DFT results

Calculations on InSe [Pnnm] with HSE06@PBE yield a computed smallest direct gap of 1.675 eV. Experiment gives InSe (hexagonal layered) a smallest direct gap of 1.4 eV.
Calculations on a (11$\bar{2}$0)-oriented surface of In$_2$GaSb$_3$ [P3m1] (9.0 Å thin film) with GGA-PBEsol yield a mean nearest-neighbour distance of 2.729 angstrom, a film thickness (nucleus to nucleus) of 7.625 angstrom and a minimum atomic pair distance r$_{min}$ of 2.637 angstrom.
With SevenNet-l3i5 (machine-learned potential), we obtain for W$_3$SiGe$_5$ [Fmm2] an arithmetic mean of the Voigt and Reuss shear moduli of 84.53 GPa, an aggregate Young's modulus Y (VRH) of 218.5 GPa, a maximum zone-centre phonon frequency ω$_{max}$ of the modelled cell of 333.1 1/cm, an energy relative to the composition-weighted average of WSi$_2$ and WGe$_2$ in their I4/mmm forms of 10.33 meV/atom, a Poisson's ratio (Voigt–Reuss–Hill average) of 0.292 and a longitudinal sound velocity v$_l$ (polycrystalline) of 4.999 km/s.
Calculations on LaRu$_2$P$_2$ [I4/mmm] with SCAN yield an average DOS within approximately ±0.4 eV of the Fermi level of 0.460 states/eV per atom.
With r²SCAN, we obtain for S substituting for P in WP [P$\bar{6}$m2] (S doping level: 25%) an average DOS within approximately ±0.4 eV of the Fermi level of 0.353 states/eV per atom.
With r²SCAN, we obtain for a (10$\bar{1}$0)-oriented surface of H$_4$NF-I (3.8 Å thin film) a film thickness (nucleus to nucleus) of 3.294 angstrom and a minimum atomic pair distance r$_{min}$ of 1.013 angstrom.
With LDA, we obtain for MnFePtNi [P4mm] an average DOS within approximately ±0.4 eV of the Fermi level of 1.014 states/eV per atom and a highest spin moment of any atom of 2.825 Bohr magnetons.
With GGA-PBE, we obtain for a (11$\bar{2}$0)-oriented surface of ordered Ga$_{0.4}$Al$_{0.6}$As [R3m] (6.1 Å thin film) a surface energy per unit area of 0.69 J m⁻².
Calculations on NaAgCl2 [P4/mmm] with GGA-PBEsol (remark: without LO-TO splitting) yield a highest Γ-point phonon frequency of 215 1/cm.
Calculations on a (010)-oriented surface of AgGaSSe [Cc] (12.3 Å thin film) with GGA-PBEsol yield a mean nearest-neighbour distance of 2.376 angstrom, a film thickness (nucleus to nucleus) of 11.40 angstrom and a minimum atomic pair distance r$_{min}$ of 2.287 angstrom.
Calculations on an isolated sheet of CuScAsCl [R3m] (3 ML) with LDA yield a cleaving energy of 0.24 J m⁻².
Calculations on Bi substituting for Sn (site 2 of 2) in PbSn$_2$O$_3$ [P4/nmm] (1/8 substitution) with rev-vdW-DF2 yield a ΔE$_{sub}$ of 1.40 eV.
With GGA-PBE, we obtain for In$_2$AlP$_2$As [P3m1] a compression modulus of 62 GPa.
Calculations on Hf$_2$ZrBC$_2$ [P3m1] with vdW-DF2 yield an average DOS within approximately ±0.4 eV of the Fermi level of 0.257 states/eV per atom.
Calculations on a (001)-oriented surface of Ta$_2$NbC$_3$ [Immm] (9.5 Å thin film) with PET-OMAD-S (machine-learned potential) yield a surface energy per unit area of 3.52 J m⁻².
With GGA-PBE, we obtain for ScInSi$_2$O$_7$ [C2] a unit cell dimension a of 6.649 angstrom, a unit cell dimension b of 8.673 angstrom, a c-axis length of 4.751 angstrom, a theoretical density of 4.078 g/cm³, a mean nearest-neighbour distance of 1.729 angstrom and a conventional-cell β of 102.9 °.
With GGA-PBEsol, we obtain for Cs$_2$LiGaH$_5$F [Cm] an average distance from F to its 2 nearest neighbors of 2.223 angstrom and an average distance from H to its 2 nearest neighbors of 1.905 angstrom.
With r²SCAN, we obtain for a (010)-oriented surface of ordered In$_{0.25}$Ga$_{0.25}$Al$_{0.5}$Sb [Cm] (6.6 Å thin film) an E$_{vac}$ − E$_{CBM}$ of 4.76 eV.
With LDA, we obtain for an isolated sheet of ordered SnS$_{1.5}$Se$_{0.5}$ [Cm] (2 ML) (remark: doubtful) an E$_{vac}$ − E$_{CBM}$ of 5.60 eV.
Calculations on Li$_2$CP$_2$ [Fmmm] with GGA-PBEsol yield a theoretical density of 1.240 g/cm³, a mean nearest-neighbour distance of 2.017 angstrom and an average distance from P to the nearest atom of 1.646 angstrom.
Calculations on TaCu [P-6m2] with PET-MAD-S 1.6 (machine-learned potential) yield an atomic volume of 15.2 Å³/atom.
Calculations on a neutral Ga-on-P antisite defect (site 3 of 4) in InGa$_3$Al$_2$P$_6$ [R3] (supercell size: 24 atoms) with r2SCAN+rVV10 (remark: doubtful) yield a total spin moment per cell of 0.218 Bohr magnetons and a highest spin moment of any atom of 0.035 Bohr magnetons.
With PET-OMat-S (machine-learned potential), we obtain for a (311)-oriented surface of Mo [Im$\bar{3}$m] (6.6 Å thin film) a surface energy per unit area of 3.05 J m⁻². As measured, Mo (Im-3m) has a mean surface energy of 1.96 J/m² (at melting point).
With rSCAN, we obtain for scheelite-type AgReO$_4$ (remark: doubtful: it includes the strain energy of another functional's geometry) a formation enthalpy of -1.35 eV atom⁻¹. When it is measured, the formation enthalpy is -176 kcal/mol (298 K).